First-principles data

r2SCAN+rVV10//rev-vdW-DF2 predicts that an adlayer of NO on Si-terminated TaSi2(10-12) (1.53 nm² cell) (remark: not checked against measurements; the surface itself rearranges; at best metastable in rev-vdW-DF2; lies above a mixture of thinner and denser layers in rev-vdW-DF2; may be too high, as it was run without spin) has a mean adsorption energy per adsorbate (negative if bound) (8.5 per nm²) of -1.93 eV.
ωB97M-V//r2SCAN+rVV10 gives AlMe3 adsorbed on hydroxylated monoclinic HfO2(001), with 7.6 bridging OH per nm² (associative (non-dissociative) adsorption at 0.95 nm⁻²) (remark: not checked against measurements; counts from the monomer, though the vapour can be largely dimers) an adsorption energy (negative if bound) of -1.82 eV.
LAK on r2SCAN geometries gives an O atom (bonded to 2 In and 1 Ga; 2.82 Å from the defect) at an O vacancy (charge 0; the missing O was bonded to 2 In and 1 Ga; nearest metals In at 1.5 Å, In at 2.0 Å, Ga at 2.9 Å, Ga at 3.2 Å and In at 3.2 Å) in low-density a-InGaZnO4 model with ρ = 5.53 g·cm⁻³ (remark: such values missed their lab check; a learned potential made the glass) a quadrupole coupling C_Q of ¹⁷O of 4.00 MHz.
B2GP-PLYP-D3(BJ)//ωB97X-D3(BJ) gives the gas-phase dissociative electron attachment e⁻ + SiH3(iPr) → SiH3⁻ + iPr (remark: not checked against measurements) a thermochemical threshold energy at 0 K of 2.11 eV.
r2SCAN + spin-orbit coupling gives Pb4Pt (space group P4/nbm) (r2SCAN lattice parameters and atomic positions) a mean Fermi velocity of 5.63 ×10⁵ m/s.
RPBE predicts that W substituting for Ti at the (113) twin boundary in C54 TiSi2 (one solute atom per 0.72 nm², with a the shortest axis and c the longest) (remark: not checked against measurements) has a segregation energy from a substitutional site in bulk TiSi2 (negative if bound) (most stable site) of 0.01 eV.
r2SCAN predicts that boron in an interstitial position in α-Si3N4 (space group P31c) (remark: the spin is unsure; a lower state may be missing) has a local moment on the B atom (charge -2, in its PAW sphere) of 0.01 μB.
rev-vdW-DF2 predicts that the reaction cyclo[C(C(CH2)(CH3))CHCHC(CH3)CHCH]* → cyclo[C(C(CH)(CH3))CHCHC(CH3)CHCH]* + H* on Ru(10-11) (remark: not checked against measurements) has a reaction energy (each species adsorbed separately) of -0.21 eV.
HISS predicts that near-interface Si dangling bond (back bonds: 2 Si, 1 O) in HfO2 on Si(001) (bottom interface Si(001)/HfO2, no. 2, 0.6 Å on the Si side) (remark: one site in one model; the same calculation in HSE06 failed its lab check) has a transition level above valence band of Si (+1/0) of 0.46 eV and a transition level above valence band of Si (0/-1) of 1.34 eV.
r2SCAN+rVV10//rev-vdW-DF2 gives MoOI3 adsorbed on Mo(110) (remark: the same calculation in rev-vdW-DF2 missed its lab check on binding energies; some starts fell apart, so it may be short-lived) a harmonic free energy of adsorption at 10 Pa (200 °C) of -5.97 eV, a harmonic free energy of adsorption at 10 Pa (300 °C) of -5.66 eV and a harmonic free energy of adsorption at 10 Pa (400 °C) of -5.35 eV.
rev-vdW-DF2 predicts that atomic C adsorbed on Ni-terminated δ-Ni2Si(100) (axes b < a < c) has a shortest bond from adsorbate C to surface Ni of 1.80 Å and a shortest bond from adsorbate C to surface Si of 1.98 Å.
r2SCAN+rVV10 predicts that an O atom (bonded to 2 Si of the surface) of adsorbed atomic O on (2×1)-reconstructed Si0.5Ge0.5(100) with each dimer atom capped by a single H (0.82 nm⁻² coverage) (remark: one random arrangement of the alloy; a bond of the surface opens) has a shortest bond length O-Si (to the surface) of 1.64 Å, a longest bond length O-Si (to the surface) of 1.65 Å and a height above the adsorbate-free surface's top heavy atom of -0.1 Å.
harmonic transition-state theory on r2SCAN+rVV10//rev-vdW-DF2 gives CHC* → C2* + H* on the N-terminated ε-TaN(10-11) surface (remark: the same calculation in rev-vdW-DF2 missed its lab check on barriers) a log10 of the forward rate constant in s⁻¹ (200 °C) of 4.2, a log10 of the forward rate constant in s⁻¹ (300 °C) of 5.8, a log10 of the forward rate constant in s⁻¹ (400 °C) of 6.9 and a log10 of the backward rate constant in s⁻¹ (300 °C, per site at unit coverages) of 1.2.
r2SCAN ΔSCF on r2SCAN+rVV10 geometries gives an Al atom (in C3H7AlO; bonded to O, and to 3 O of the surface) of the adsorbed product of the step O-H* + O-AlMe(OiPr)* → (O)2Al(OiPr)* + CH4 (earlier: AlMe2(OiPr) monomer binds at O-H and loses Me as CH4) on amorphous SiO2 with 4.1 OH per nm² (coverage 0.69 per nm²) (remark: not checked against measurements; one small patch, and a learned potential made the glass; the surface is metastable, as it has a lower form; the product may have lower forms) a core-level Al 2p3/2 binding-energy shift (relative to Al bonded to O and 2 C in gaseous AlMe2(OiPr)) of 1.04 eV, an initial-state part of the Al 2p3/2 shift (relative to Al bonded to O and 2 C in gaseous AlMe2(OiPr)) of 1.50 eV and a final-state (screening) part of the Al 2p3/2 shift (relative to Al bonded to O and 2 C in gaseous AlMe2(OiPr)) of -0.46 eV.
r2SCAN+rVV10 gives polar orthorhombic (Pca21) Hf0.5Zr0.5O2 with Gd on 12.5% of the cation sites and compensating vacancies on 3.12% of the O sites ((001) film at 0% biaxial strain, one quasi-random Hf14Zr14Gd4O62 cell, single domain, axis 1 the long one and 3 along the polarization as counted from fluorite) (remark: not checked against measurements) an elastic constant C44 of 76 GPa, an elastic constant C55 of 63 GPa and an elastic constant C66 of 100 GPa.
r2SCAN+rVV10 gives one H2O molecule in amorphous Si40O40N18C10H14 cell representing SiOCN with 11 at.% H (at the saddle point in the ring of 8 Si, 1 C, 2 N and 5 O atoms forming one cell's bottleneck, centered 2.09 Å from the closest atom of the undeformed glass, with a closest contact of 1.72 Å between H and O) (remark: the glass is a bond-switching model; for the intact gas, which may also react with the glass) a harmonic wavenumber of the guest with the glass held still (7th highest mode) of 250 cm-1 and a harmonic wavenumber of the guest with the glass held still (8th highest mode) of 210 cm-1.
optB88-vdW//rev-vdW-DF2 gives the reaction cyclo[C(CH2CH3)CH2CH2CH2CH2]* → cyclo[C(CH2CH3)CH2CH2CH2CH]* + H* on Ir(211) (remark: not checked against measurements) a reaction energy (each species adsorbed separately) of -0.93 eV.
r2SCAN+rVV10//rev-vdW-DF2 predicts that Al(CH3CH(CH3)O)(N(CH3)2)2 adsorbed on Al-terminated γ-TiAl(110) (remark: the same calculation in rev-vdW-DF2 missed its lab check on binding energies; the slab's lower magnetic state isn't used) has a harmonic free energy of adsorption at 10 Pa (200 °C) of -1.60 eV, a harmonic free energy of adsorption at 10 Pa (300 °C) of -1.25 eV and a harmonic free energy of adsorption at 10 Pa (400 °C) of -0.89 eV.
r2SCAN predicts that a lithium atom occupying a zinc lattice site in ZnSe has a Bader charge of the Li atom (defect charge -1) of 0.87 e.
r2SCAN predicts that the Nb grain boundary (bcc, Σ17, symmetric tilt, plane (410), axis [001]) (remark: not checked against measurements; the work of separation may be too high; may not be converged; may depend on the cell's size) has a work of separation of 3.78 J/m².
PBE0-D3(BJ)//ωB97X-D3(BJ) gives the product complex of the gas-phase reaction Al(CH3CH(CH3)O)(CH3)2 + Si(OH)(OSiH3)3 → Al(CH3)2(OH) + Si(OSiH3)3(OCH(CH3)2) (singlet; second reactant: a molecular model of a lone silanol; surface modeled: silica) (remark: not checked against measurements) an enthalpy at 298 K relative to the separated reactants of -105.3 kJ/mol.
ωB97M-V//ωB97X-D3(BJ) gives gaseous BiS (name: bismuth monosulfide) a Bi 6p share of the orbital emptied by vertical ionization of 70 %, a S 3p share of the orbital emptied by vertical ionization of 29 % and a root-mean-square radius of the orbital emptied by vertical ionization of 2.0 Å.
r2SCAN+rVV10 predicts that P42/nmc-phase Hf0.5Zr0.5O2 whose cation sites are 6.25% Y and whose O sites are 1.56% vacant, the vacancies compensating the dopant (Hf15Zr15Y2O63 SQS supercell, one configuration, matched to the polar phase's (001) plane at -2% biaxial strain, own lowest-energy orientation) has an effective coordination number of Y of 7.8, a mean bond length of Y of 2.301 Å, an effective coordination number of Hf of 6.7, a mean bond length of Hf of 2.127 Å, an effective coordination number of Zr of 7.0 and a mean bond length of Zr of 2.154 Å.
r2SCAN+rVV10 gives Co 3-mer on clean Si(100) reconstructed p(2×2) with buckled dimers (lowest-energy flat-lying configuration) (remark: the flat form isn't level) a shortest Co-Co distance within the cluster of 2.33 Å, a shortest distance to a surface Si atom of 2.19 Å, a net Bader charge on the cluster of 0.06 e, a net Hirshfeld spin moment on the cluster of 6.0 μB and an adhesion energy against the free cluster frozen in this shape (positive if bound) of 7.14 eV.
RPBE + a wind-force scattering model predicts that the hop of a host Sc atom into an adjacent Sc vacancy in ScAl3 (space group Pm-3m) (jump vector (1, 0, 0) in fractional coordinates, jump length 4.09 Å) (remark: the same calculation in r2SCAN missed its lab check; may depend on the cell's size; another atom leaves its site on the way; its sign is often wrong in transition metals) has an electron-wind coefficient K, the wind's effective charge times the resistivity (negative if pushed along the electron flow) (current along the jump) of -293 μΩ cm.
r2SCAN gives O interstitial in amorphous In-Zn-O (In:Zn = 1:3) (at a site where it rests at charge 0 as a peroxide ion, with O bonded to Zn at 2.12 Å, In at 2.16 Å, and O bonded to Zn at 1.99 Å, Zn at 2.04 Å, Zn at 2.13 Å) (remark: a learned potential made the glass; not checked against measurements, and a related check on crystals missed; a single hole may be bound too weakly; one site in one model) an effective correlation energy U of 0.04 eV.
B3LYP-D4/C-PCM predicts that the second transition state in the aqueous oxidation of the Si-Si bond of SiH3-SiH3 (a cluster model of silicon) by H2O2 (3 further explicit waters, etchant at 1 mol/L, multistep oxidation; at this point: Si-O forms, Si-Si breaks, O-O breaks and H transfer) has a Si-Si distance (bond to the leaving group) of 2.440 Å and a magnitude of the imaginary frequency of 553 cm-1.
r2SCAN-D4//PBE0-D3(BJ) predicts that the gas-phase reaction GeMe3(NEtMe) → GeHMe3 + MeN=CHMe (remark: not checked against measurements) has an activation enthalpy at 298 K (one step) of 292.1 kJ/mol.
HSE06 + transition-state theory with a kT/h prefactor predicts that an unsaturated Si bond (backing atoms Ge, Ge, O) in the vicinity of the boundary between HfO2/SiO2 and Si0.75Ge0.25(001) constrained to the Si in-plane lattice parameter (0.4 Å into the Si0.75Ge0.25 from interface 4, the lower (001) face of Si0.75Ge0.25 against SiO2, total charge 0, reaction: Si• + H2 → Si-H + H) (remark: one path at one site in one model; the released atom ends up bonded, not free; this method missed its lab check) has a log10 of the zero-point-corrected forward rate per second (at 125 °C) of 2.2 and a log10 of the zero-point-corrected forward rate per second (at 400 °C) of 6.8.
LAK on r2SCAN geometries gives an O atom (bonded to 1 In, 1 Ga and 2 Zn at 1.91 to 2.36 Å) in amorphous In-Ga-Zn oxide (In:Ga:Zn = 1:1:2) (defect-free, quenched sample 3) (remark: such values missed their lab check; a learned potential made the glass; the sign means little, as η is near 1) a quadrupole coupling C_Q of ¹⁷O of 3.30 MHz.
PBEsol predicts that wurtzite GaN ((0001) film at +2% biaxial strain, uniform polarization reversal through the layered hexagonal structure) has a spontaneous polarization (half the charge switched along c) of 126.3 μC/cm².
HSE06 predicts that a hafnium atom occupying an arsenic lattice site in As2Se3 (space group C2/m) (Wyckoff position 4i, 6-fold coordinated by Se, average bond length 2.68 Å) (remark: spin-orbit coupling matters here, and is left out; less sure for a partly filled d or f shell; this method missed its lab check) has a transition level above valence band (+1/-1) of 0.82 eV and a transition level below conduction band (+1/-1) of 0.20 eV.